Simulation summary

At the HSE06 level, monoclinic Al5 Cu4 Ru1 (Cm) shows a DOS near EF (about ±0.4 eV) of 0.263 states/eV per atom.

According to r²SCAN, Zr2FeRuCo8 (P-4m2) has a DOS near EF (about ±0.4 eV) of 0.965 states/eV per atom, a spin polarisation in the vicinity of the Fermi level of -58.48 %, a largest on-site spin moment of 3.137 μB and a ZrFeCo₄–ZrRuCo₄ mixing energy (F4̄3m endmembers as reference) of -2.221 meV atom⁻¹.

At the r²SCAN level, monoclinic Co1 Cr6 Nb2 Ni1 Ta2 (P2/m) (remark: doubtful: the cells may be in different spin or electronic states, so their differences needn't come from the stated change) shows a DOS near EF (about ±0.4 eV) of 1.208 states/eV per atom and a TaNbCr₃Co–TaNbCr₃Ni mixing energy (P2/m endmembers as reference) of 21.97 meV atom⁻¹.

At the r²SCAN level, a chromium substitutional on vanadium in cubic V1 Zn7 (Fm3̄m) (1 in 4) (remark: doubtful: the cells may be in different spin or electronic states, so their differences needn't come from the stated change) shows a substitutional energy of -0.19 eV.

According to PBEsol, a (101̄0) slab of rhombohedral Co1 Ru5 (R32) (4.0 Å film) has a DOS near EF (about ±0.2 eV) of 1.469 states/eV per atom, a spin polarisation in the vicinity of the Fermi level of 4.49 % and a largest on-site spin moment of 1.292 μB.

According to HSE06, Cl substituting for S (next to 3 Al and 1 Zn) in ZnAl5S8 (F-43m) (1 in 32) (remark: doubtful) has a DOS near EF (about ±0.4 eV) of 0.140 states/eV per atom.

At the PBEsol level, monoclinic Ba2 Nb2 O7 (P2₁) (remark: doubtful: it relaxed to a cell whose proportions differ from the given one's by over 8%) shows a theoretical maximum gap around the Fermi energy of 2.677 eV and a theoretical electronic gap between occupied and empty levels of 2.677 eV.

According to PBEsol, a neutral Cu vacancy (next to 10 Cu and 2 Zn) in Cu7Zn (Fm-3m) (32-atom cell) has a DOS near EF (about ±0.4 eV) of 0.304 states/eV per atom.

According to r²SCAN, Mn substituting for V (site 3 of 3) in V3WAl2C2 (P3m1) (1 in 12) has an a-axis lattice constant of 2.920 Å, a cell length c of 13.21 Å, an average bond length at the dopant site (3 nearest neighbors) of 2.039 Å and a lattice volume change on a per-atom basis of -0.011 %.

According to HSEsol+SOC, a (001)-oriented slab of Au2 Cu3 (about 15 Å thick, with Ag for the outermost Au) has a theoretical band-gap energy of 0.00 eV.

According to HSE06, hexagonal Ag1 Ba1 P1 (P6₃/mmc) has a ΔHf of -0.85 eV/atom.

According to TASK, a (010) slab of orthorhombic Cd2 Hg1 S1 Se2 (Cmc2₁) (7.4 Å film) has an ionisation energy of 5.88 eV.

According to HSE06, the (100) surface of Hf2Co2In (P4/mbm) (7.1 Å film) has a theoretical band-gap energy of 0.00 eV.

At the MACE-MPA-0 (machine-learned potential) level, a neutral lanthanum vacancy defect in a sheet of Cl1 H2 La1 (72-atom cell, from the pure elements) shows a defect formation enthalpy ΔHf of 6.49 eV.

According to r²SCAN, a neutral gallium vacancy defect in cubic Fe3 Ga1 (Pm3̄n) (32-atom cell) has an average displacement of first-nearest-neighbor atoms away from the defect site of -0.070 Å and a largest atomic shift in the host crystal of 0.076 Å.

At the PBEsol level, the (11-20) surface of BaSrZn2SiSn (P3m1) (6.7 Å film) shows a workfunction of 3.55 eV.